DFT results

ordered Ge$_{0.4375}$Si$_{0.5625}$ in P1 / r2SCAN meta-GGA / electrons per atom (filled shells, Ge 4s) 1.3 / band centre from the valence band top (filled shells, Ge 4s) -9.33 eV / electrons per atom (filled shells, Ge 4p) 2.8 / band centre from the valence band top (filled shells, Ge 4p) -3.66 eV / electrons per atom (filled shells, Si 3p) 2.7 / band centre from the valence band top (filled shells, Si 3p) -3.85 eV
Ca$_2$PdGe in P2$_1$/m / r2SCAN meta-GGA / electrons per atom (filled shells, Pd 4d) 9.6 / band centre from the Fermi level (filled shells, Pd 4d) -3.10 eV / electrons per atom (filled shells, Ge 4s) 1.6 / band centre from the Fermi level (filled shells, Ge 4s) -8.38 eV / electrons per atom (filled shells, Ge 4p) 4.0 / band centre from the Fermi level (filled shells, Ge 4p) -1.95 eV
IrCuGa3 in C2/m / r2SCAN meta-GGA / electrons per atom (filled shells, Ga 4p) 2.2 / band centre from the Fermi level (filled shells, Ga 4p) -4.16 eV
Y2Rh5Zn2Sb in P4/mbm / r2SCAN meta-GGA / electrons per atom (filled shells, Y 4d) 2.1 / band centre from the Fermi level (filled shells, Y 4d) -2.63 eV / electrons per atom (filled shells, Rh 4d) 8.6 / band centre from the Fermi level (filled shells, Rh 4d) -2.14 eV / electrons per atom (filled shells, Zn 3d) 9.9 / band centre from the Fermi level (filled shells, Zn 3d) -7.23 eV
YCo$_2$Ge$_4$ in Pnma / r2SCAN meta-GGA / electrons per atom (filled shells, Ge 4p) 2.7 / band centre from the Fermi level (filled shells, Ge 4p) -3.89 eV
Ba$_5$Sn$_2$As in I4/mcm / r2SCAN meta-GGA / electrons per atom (filled shells, Ba 5p) 6.0 / band centre from the Fermi level (filled shells, Ba 5p) -14.52 eV / electrons per atom (filled shells, Sn 5s) 1.7 / band centre from the Fermi level (filled shells, Sn 5s) -6.92 eV / electrons per atom (filled shells, Sn 5p) 4.1 / band centre from the Fermi level (filled shells, Sn 5p) -1.53 eV
V$_5$P$_2$N in Pbam / r2SCAN meta-GGA / electrons per atom (filled shells, V 3d) 4.0 / band centre from the Fermi level (filled shells, V 3d) -2.37 eV / electrons per atom (filled shells, P 3p) 3.6 / band centre from the Fermi level (filled shells, P 3p) -5.23 eV / electrons per atom (filled shells, N 2p) 4.1 / band centre from the Fermi level (filled shells, N 2p) -6.16 eV
monoclinic TiBr$_4$ / r²SCAN+rVV10 / electrons per atom (filled shells, Ti 3d) 2.6 / band centre from the valence band top (filled shells, Ti 3d) -1.74 eV / electrons per atom (filled shells, Br 4p) 5.3 / band centre from the valence band top (filled shells, Br 4p) -1.34 eV
Ce$_5$AmN$_6$ in C2/m / r2SCAN meta-GGA / electrons per atom (filled shells, Ce 5d) 1.6 / band centre from the Fermi level (filled shells, Ce 5d) -2.74 eV / electrons per atom (filled shells, Ce 4f) 1.0 / band centre from the Fermi level (filled shells, Ce 4f) -1.10 eV / electrons per atom (filled shells, Am 6d) 1.4 / band centre from the Fermi level (filled shells, Am 6d) -2.57 eV
SrLaON in P4/mmm / r2SCAN meta-GGA / electrons per atom (filled shells, La 5d) 1.5 / band centre from the valence band top (filled shells, La 5d) -2.17 eV / electrons per atom (filled shells, La 4f) 0.2 / band centre from the valence band top (filled shells, La 4f) -1.58 eV / electrons per atom (filled shells, O 2p) 5.2 / band centre from the valence band top (filled shells, O 2p) -3.06 eV
MnCr$_3$Te$_8$ in R$\bar{3}$m / r²SCAN+rVV10 / electrons per atom (filled shells, Mn 3d) 5.5 / band centre from the Fermi level (filled shells, Mn 3d) -3.14 eV / electrons per atom (filled shells, Cr 3d) 4.9 / band centre from the Fermi level (filled shells, Cr 3d) -1.85 eV / electrons per atom (filled shells, Te 5s) 1.9 / band centre from the Fermi level (filled shells, Te 5s) -10.90 eV
BaAgCuCl$_5$ in C2/c / r²SCAN+U+rVV10 / electrons per atom (filled shells, Cl 3p) 5.6 / band centre from the Fermi level (filled shells, Cl 3p) -3.04 eV